At the rev-vdW-DF2 level, atomic Cl adsorbed on bare θ-TaN(0001), ending in Ta (coverage 1.12 per nm²) (remark: the surface is metastable, as it has a lower form) shows a shortest Cl-Ta bond length between adsorbate and surface of 2.52 Å.